Compound & Symmetry & System & Method & Remark & Result \\
\hline
m-zirconium dioxide & - & Be-on-Zr substitution, spin state with total moment 1 μB for defect charge -1 and 0 μB for defect charge -2 & DFT (r2SCAN) & it has rearranged away from the named sites; one charge is never the lowest (negative U); from an extrapolated curve; such barriers missed their lab check, and real ones can be far lower & ΔEb for e⁻ capture (Marcus), initial charge state -1 2.12 eV \\
wurtzite-phase ZnO (0001) layer between two grounded Zr-terminated ZrN (111) contacts & - & 8 cation planes thick, rock-salt ZrN strained to fit the film, single domain, planes counted from the interface that the polarization points away from & r2SCAN+rVV10 & not checked against measurements; an interface reacted & layer-resolved density of states at EF for cation layer 1 0.30 per eV per cation; layer-resolved density of states at EF for cation layer 2 0.017 per eV per cation; layer-resolved density of states at EF for cation layer 3 0.0015 per eV per cation; layer-resolved density of states at EF for cation layer 4 0.00012 per eV per cation; layer-resolved density of states at EF for cation layer 5 0.00044 per eV per cation; layer-resolved density of states at EF for cation layer 6 0.0056 per eV per cation \\
amorphous Al2O3 with 7.2 OH groups/nm² & - & Si atom (in a molecule with no bond to the surface; bonded to 3 H and N; one of 3 alike) of intact adsorbed trisilylamine, adsorbed at an areal density of 0.90/nm² & PBEsol ΔSCF on r2SCAN+rVV10 geometries & its lab check passed, but had no case like this; one small patch, and a learned potential made the glass; the surface is metastable, as it has a lower form & EB(Si 2p3/2) (adsorbate-free surface E_vac = 0, calibrated to one experimental line) 105.71 eV \\
ordered Ga0.875Al0.125As & F-43m & Re-on-Ga substitution, atomically ordered alloy, substitution at the 4a Wyckoff site, 4 neighbouring As atoms, average site–As distance 2.46 Å & DD-RSH-CAM & - & shortest Re–As separation, defect charge +1 2.39 Å; Re dopant offset from the lattice site at q = +1 0.03 Å; shortest Re–As separation, defect charge 0 2.39 Å; Re dopant offset from the lattice site at q = 0 0.02 Å; shortest Re–As separation, defect charge -1 2.38 Å; Re dopant offset from the lattice site at q = -1 0.09 Å \\
ruthenium & P63/mmc & Re randomly substituted for Ru, c = 25.0/100 per lattice site & LDA on PBEsol geometries & - & electronic density of states at the Fermi energy, N(EF) 0.77 states/(eV atom) \\
reaction of the F⁻ anion with WO2(OH)–OWO2OH (model compound for WO3) that cleaves the W–O linkage in water & - & explicit solvation by 3 further H2O, 1 mol dm⁻³ etchant, mechanism in which the metal first coordinates the new ligand & LC-ωPBE-D3(BJ)/SMD//B3LYP-D4 & this method missed its lab check; the change with temperature is unreliable; rough, as its top isn't a saddle; the metal has fewer neighbors than in many solids, so may react far more easily than its film; the metal may hold too few waters; ωB97M-V's barriers on metals are below measured ones; forms with a further bridge, which can be much lower, were left out & per-bond log10 TST rate (rate in s⁻¹) for 1 M etchant at T = 80 °C 7.9 \\
diamond cubic silicon & - & complex formed by In at a substitutional site and Pt at a substitutional site, lowest formation energy configuration for each q & hybrid DFT (HSE06) & the spin is unsure & CTL (0/-1) referenced to the valence band edge, cell volume changed hydrostatically by -1.5% 0.685 eV; CTL (0/-1) referenced to the valence band edge, cell volume changed hydrostatically by +1.5% 0.706 eV; ε(0/-1) − E_VBM at -2% (001) biaxial strain, lowest-energy orientation 0.497 eV; ε(0/-1) − E_VBM at +2% (001) biaxial strain, lowest-energy orientation 0.479 eV; Fermi level above EV at which the stable charge state changes between 0 and -1, for the lowest-energy defect orientation at -1% strain under uniaxial stress along [110] 0.591 eV; Fermi level above EV at which the stable charge state changes between 0 and -1, for the lowest-energy defect orientation at +1% strain under uniaxial stress along [110] 0.603 eV \\
amorphous 2:3:1 indium-gallium-zinc oxide & - & In atom (bonded to 5 O and 1 H; to 6 O without the defect; 2.33 Å from the defect) at an O vacancy holding one H (charge +1; as H on metal; the missing O was bonded to 1 In, 2 Ga and 1 Zn; nearest metals Ga at 2.0 Å, Zn at 2.1 Å, In at 2.3 Å, Ga at 2.4 Å and Ga at 3.4 Å) & DFT (r2SCAN) & such values missed their lab check, which had only other elements; a learned potential made the glass; includes a lasting rearrangement of the glass & quadrupole coupling constant C_Q of ¹¹⁵In 337 MHz; quadrupolar asymmetry parameter ηQ 0.44 \\
metal-ferroelectric-metal stack of (111)-oriented Pca2_1 Hf0.5Zr0.5O2 and Ir(111) electrodes at zero bias & - & 6 cation planes thick, ordered alloy, fcc Ir strained to fit the film, abrupt single-domain model, polarization counted from cubic fluorite, with 1/2 O added for each outermost cation at its top interface & TASK on r2SCAN+rVV10 geometries & not checked against measurements & difference in average electron barrier height of the two interfaces (polarization up minus down) -0.21 eV \\
bare monoclinic HfO2(-111) & - & one impact of a neutral 50 eV Xe atom, incident along the normal, on a line that passes 0.80 Å from O 1.2 Å below the top and 1.59 Å from Hf 1.2 Å below the top, slab at 0 K & r2SCAN molecular dynamics & one trajectory, not a mean & kinetic energy of the remaining atoms at the end of the simulation (573 fs) 8.19 eV; change in potential energy ΔU at the end of the trajectory, t = 573 fs 15.88 eV; total energy absorbed by the damping that represents the bulk at the final time of 573 fs 23.58 eV \\
surface reaction CH2CN_ads → CH2_ads + CN_ads at the Hf/N-terminated (100) surface of HfN & - & - & harmonic transition-state theory on optB88-vdW//rev-vdW-DF2 & the same calculation in rev-vdW-DF2 missed its lab check on barriers & log10(kf/s⁻¹) at 200 °C -2.6; log10(kf/s⁻¹) at 300 °C 0.1; log10(kf/s⁻¹) at 400 °C 2.0; common logarithm of the rate constant of the back reaction in s⁻¹ per site, at 300 °C and unit coverages 4.8 \\
amorphous Ga2O3 & - & Ga atom (bonded to 4 O; 2.07 Å from the defect) at an O vacancy (charge +2; the missing O was bonded to 3 Ga; nearest metals Ga at 1.9 Å, Ga at 2.1 Å, Ga at 2.4 Å, Ga at 3.5 Å and Ga at 3.5 Å) & LAK on r2SCAN geometries & such values missed their lab check; a learned potential made the glass; the sign means little, as η is near 1 & gallium-71 quadrupolar coupling C_Q -13.7 MHz \\
the reaction CH3CNCH3* → CH3NCCH2* + H* on Al-terminated Ni2Al3(10-11) & - & - & RPBE//rev-vdW-DF2 & not checked against measurements & energy change of the surface reaction, each species adsorbed on its own -0.31 eV \\
Pd diffusion in bulk fcc Rh & - & - & RPBE & the same calculation in r2SCAN missed its lab check & Em of the substitutional Pd–Rh vacancy pair 1.72 eV \\
amorphous InGaZnO4 with 6.9 OH/nm² & - & band of the O-H stretch of OH bonded to Ga and In (one mode per cell) at the reacting site before the step O-H* + ZnEt2 → O-ZnEt* + C2H6, lateral cell size 1.2 nm² & r2SCAN+rVV10 & one small patch, and a learned potential made the glass & d_avg of the bonds involved in the stretching mode 0.962 Å; longitudinal Cartesian force constant between the bonded atoms 49.8 eV/Å² \\
thermal ALD of Ir on Ir(100) from Ir(C2H4)2Cp, then O2 & - & doses: 10 Pa for 2 s then 100 Pa for 10 s, with 5 s purges & a mean-field microkinetic model on optB88-vdW//rev-vdW-DF2 (worse than guessing on published processes) & this model missed its lab check; the model has no sink for the precursor's carbon, so any that stays limits growth & bottom of the ALD process temperature window, scan of 50–400 °C 75 °C \\
single Pd atom inserted into an amorphous SiCN:H network with 39 at.% H & - & -1 charge state, Fermi level at the middle of the gap, averaged over supercells using the most stable site in each & r2SCAN+rVV10 on r2SCAN geometries & not checked against measurements; the glass is a bond-switching model & insertion energy relative to bulk Pd 2.08 eV; incorporation energy relative to an isolated Pd atom -2.36 eV \\
amorphous 1:3:6 indium-gallium-zinc oxide & - & O atom (bonded to 1 Ga and 2 Zn; 3.03 Å from the defect) at an O vacancy with one H 4.2 Å away (charge -1; as H on metal; the missing O was bonded to 1 Ga and 3 Zn; the metals nearest to the vacant site are Zn at 1.4 Å, Zn at 1.4 Å, Zn at 1.6 Å, Zn at 3.4 Å and Zn at 3.4 Å) & DFT (r2SCAN) & not checked against measurements; a learned potential made the glass; metals trap two of the electrons, and in HSE06 such forms are almost never as stable as charge +1; without the cell's charged background, about 0.2 eV higher per unit of positive charge; with the core hole its sign may differ & initial-state O 1s core-level shift (CLS) from the mean O binding energy in the defect-free film -0.49 eV; initial-state oxygen 1s core-electron binding energy minus that of the same atom without the defect -0.17 eV \\
ordered Hf0.5Zr0.5O2 & Pc & complex formed by a La-on-Hf substitution and a H interstitial, polar orthorhombic phase, Hf and Zr in alternate (001) planes, charge -1, spin 1/2, about C1 symmetry, nucleus: Zr with 7 O at 2.03 to 2.30 Å, 3.53 Å from the atom with the most spin & DD-PBE0 on HSE06 geometries & hardly checked against measurements for such a metal; this charge is never the stable one; much of the isotropic part may be the PAW potential's error; the isotropic part is numerically unsure by about 3 MHz; the orbital term is left out, and may be large; the isotropic part lacks core polarization & isotropic hyperfine parameter a for zirconium-91 -11.3 MHz \\
clean InAs(001) β2(2×4) & - & reaction GaCl3(g) → GaCl2* + Cl* (dissociative adsorption) at the two atoms of one dimer (bare As and bare As), at a top dimer, A_cell = 2.96 nm² & r2SCAN+rVV10 & this method missed its lab check on barriers; a lower path may exist & barrier height referenced to the adsorbed state 2.04 eV; apparent activation energy (TS relative to the separated reactants) 0.29 eV; activation energy for the back reaction 0.00 eV \\
initially bare diamond(100), with symmetric dimers (2×1), after adsorbing 7.9 HCl per nm² & - & lateral cell area of 1.01 nm² & r2SCAN+rVV10 & r2SCAN+rVV10's magnetism here may be an artefact & ⟨q_Bader⟩, added Cl, CN_C = 1 -0.26 e; d(Cl-C), mean for added Cl bonded to 1 C 1.789 Å \\
clean AlN(10-10) surface & - & C atom (in C4F3; bonded to F and C, and to N of the surface) of reacted hexafluorobutadiene (split into 3 × F (on Al) and C4F3 (on Al and N)), adsorbed at an areal density of 1.08/nm² & r2SCAN ΔSCF on r2SCAN+rVV10 geometries & its lab check passed, but had no case like this; other products may be lower; less sure, as electrons probably drifted into a level that the hole pulls down & EB(C 1s) (adsorbate-free surface E_vac = 0, calibrated to one experimental line) 293.31 eV \\
amorphous 3:2:1 indium-gallium-zinc oxide & - & Ga atom (bonded to 4 O; to 5 O without the defect; 2.20 Å from the defect) at an O vacancy holding one H (charge -1; as H on metal; the missing O was bonded to 1 In, 2 Ga and 1 Zn; nearest metals Ga at 1.8 Å, Ga at 2.2 Å, In at 2.5 Å, Ga at 3.0 Å and Zn at 3.2 Å) & LAK on r2SCAN geometries & such values missed their lab check; a learned potential made the glass; it may ionize in a larger cell; metals trap two of the electrons, and in HSE06 such forms are almost never as stable as charge +1; includes a lasting rearrangement of the glass & gallium-71 quadrupolar coupling C_Q 25.0 MHz \\
clean NiAl(110) surface & - & etch step CHF3(g) → CHF (on 1 Ni) + 2 F (each on 1 Al) (CHF3 breaking its C-F bond), lateral cell area of 0.92 nm² & rev-vdW-DF2//r2SCAN+rVV10 & not checked against measurements & ΔE_ads before reaction (negative if bound) -0.16 eV; ΔE from the separated reactants to the product -1.35 eV \\
GaN(0001), with NH2 on three in four of the top Ga atoms and NH3 on the rest & - & etch step *Ga + *NH2 + HCl(g) → *Ga-Cl + NH3(g) (HCl turning NH2 into NH3), 1.05 nm² cell & HSE06-D3(BJ)//r2SCAN+rVV10 & not checked against measurements; a higher saddle may lie on the way; the polar slab has an unscreened field; the saddle covers only a later part of the step; the saddle covers only part of the step; the saddle may be that of another motion & Ea,rev (from the adsorbed products) 1.10 eV \\
gaseous BiF4 & - & name: bismuth tetrafluoride & G0W0@ωB97X-D3(BJ)//ωB97X-D3(BJ) & not checked against measurements & ionisation energy of occupied level 7, counted from the highest, degenerate levels grouped 21.8 eV; ionisation energy of occupied level 8, counted from the highest, degenerate levels grouped 35.9 eV; ionisation energy of occupied level 9, counted from the highest, degenerate levels grouped 36.6 eV \\
P-4m2 InAlP2 doped with 1.4×10²¹ cm⁻³ Zn (12.5% of the In sites) & - & ordered alloy phase, periodic dopants in the neutral charge state, undoped r2SCAN lattice vectors, spin-orbit effects omitted & TASK on r2SCAN geometries & not checked against measurements & number of mobile holes per impurity atom 1 \\
α-cristobalite SiO2(101) with 4.9 single silanols per nm² & - & etch step (*O)SiF2(CH3) + H2O(g) → *OH + SiF2(CH3)(OH)(g) (H2O breaking the last Si-O back bond), 1.63 nm² cell & r2SCAN+rVV10 & - & Si-O distance at the transition state (a bond that the reaction forms) 1.79 Å; O-H distance at the transition state (a bond that the reaction forms) 1.32 Å; scissile O–H bond length in the transition structure 1.11 Å; scissile Si–O bond length in the transition structure 2.03 Å; lower limit of the transition-state imaginary vibrational frequency 522 cm^-1 \\
gaseous TeCl(NEt2) & - & name: chloro(diethylamido)tellurium & ωB97M-V//ωB97X-D3(BJ) & not checked against measurements; the ion is at best metastable & adiabatic ionization potential 7.67 eV \\
F_i in a-In-Ga-Zn-O (In:Ga:Zn = 4:1:1) & - & site where it relaxes to a fluoride ion in the -1 charge state, d(F–In) = 2.08, 2.16, 2.27 Å, EF = EC, μ_F = ½E(F2) & hybrid DFT (HSE06) & a learned potential made the glass; not checked against measurements; one site in one model & defect formation energy, q = -1 -2.84 eV \\
elementary step *Al(CH3CH(CH2)CH3)3Cl → *Al(CH3CH(CH2)CH3)3 + *Cl over the Al-terminated RuAl (100) facet & - & - & r2SCAN+rVV10//rev-vdW-DF2 & this method puts whole depositions too far uphill & energy change of the surface reaction, each species adsorbed on its own -0.10 eV \\
Ge(100)-(2×1), with one H on each dimer atom & - & band of the Ge-Si stretch of Si bonded to three C and Ge (one mode per cell) at the reacting site after the step Ge-H* + SiMe3(NMe2) → Ge-SiMe3* + HNMe2, 1.3 nm² cell & r2SCAN+rVV10 & not checked against measurements; the product may have lower forms & out-of-plane IR intensity per cell 2.8 km/mol \\